According to PBE0-D3(BJ)/SMD//B3LYP-D4 with 12 explicit outer waters, the proton dissociation step [Bi(CH3N5)(OH)(H2O)4]^2+ <=> [Bi(CH3N5)(OH)2(H2O)3]^+ + H^+ in water (ligand, in any protonation state: 5-aminotetrazolate) (remark: the same calculation in ωB97M-V/SMD missed its lab check; the method's mean absolute error on like measurements is 2.2 log units) has an acid dissociation exponent at 25 °C of -1.2. At the PBE0-D3(BJ)/SMD//B3LYP-D4 with no outer waters and a literature proton hydration energy level, the aqueous-phase conversion of [Cd(CH2N5)(H2O)5]⁺ to [Cd(CH2N5)(OH)(H2O)4] with release of H⁺ (ligand, in any protonation state: 5-aminotetrazolate) (remark: the same calculation in ωB97M-V/SMD missed its lab check; the method's mean absolute error on like measurements is 4.1 log units) shows an acid dissociation exponent at 25 °C of 11.0. According to DLPNO-CCSD(T)/CBS//B3LYP-D4 plus ωB97M-V/SMD solvation with no outer waters and a literature proton hydration energy, the ionization of the monoanion [TeO(C2H3O2)(OH)4]⁻ to the dianion [TeO2(C2H3O2)(OH)3]²⁻ and H⁺ in aqueous media (ligand, in any protonation state: acetate) (remark: the same calculation in ωB97M-V/SMD missed its lab check; the method's mean absolute error on like measurements is 4.4 log units) has an acid dissociation exponent at 25 °C of 14.6. According to r²SCAN-D4/SMD//B3LYP-D4 with no outer waters and a literature proton hydration energy, the acid ionization of [WO2(C2HO4)(C2H2O4)(OH)(H2O)] to [WO2(C2HO4)(C2O4)(H2O)]⁻ and H⁺ with loss of H2O in aqueous solution (ligand, in any protonation state: oxalate) (remark: the same calculation in ωB97M-V/SMD missed its lab check; the method's mean absolute error on like measurements is 4.0 log units) has an acid dissociation exponent at 25 °C of -8.7. At the LC-ωPBE-D3(BJ)/SMD//B3LYP-D4 with no outer waters and a literature proton hydration energy level, H⁺ release from [Fe(C3H4N2)2(H2O)4]³⁺ to form [Fe(C3H4N2)2(OH)(H2O)3]²⁺ in aqueous solution (ligand, in any protonation state: pyrazole) (remark: the same calculation in ωB97M-V/SMD missed its lab check; the method's mean absolute error on like measurements is 4.1 log units) shows an acid dissociation exponent at 25 °C of -4.8. According to ωB97M-V/SMD//B3LYP-D4 with 12 explicit outer waters, the proton dissociation step [Zn(C2H3N3)2(H2O)4]^2+ <=> [Zn(C2H2N3)(C2H3N3)(H2O)4]^+ + H^+ in water (ligand, in any protonation state: 1,2,4-triazole) (remark: this method missed its lab check; the method's mean absolute error on like measurements is 1.6 log units) has an acid dissociation exponent at 25 °C of 4.5 and a standard Gibbs free energy change for the reaction at 25 °C of 25.7 kJ/mol. According to PBE0-D3(BJ)/SMD//B3LYP-D4 with 12 explicit outer waters, the ionization of the monoanion [Ru(SO4)2(H2O)4]⁻ to the dianion [Ru(SO4)2(OH)(H2O)3]²⁻ and H⁺ in aqueous media (ligand, in any protonation state: sulfate) (remark: the same calculation in ωB97M-V/SMD missed its lab check; the method's mean absolute error on like measurements is 2.2 log units) has an acid dissociation exponent at 25 °C of 5.9. According to LC-ωPBE-D3(BJ)/SMD//B3LYP-D4 with no outer waters and a literature proton hydration energy, the aqueous-phase conversion of [Pt(C2H3O2)(H2O)3]⁺ to [Pt(C2H3O2)(OH)(H2O)2] with release of H⁺ (ligand, in any protonation state: acetate) (remark: the same calculation in ωB97M-V/SMD missed its lab check; the method's mean absolute error on like measurements is 4.1 log units) has an acid dissociation exponent at 25 °C of 3.9.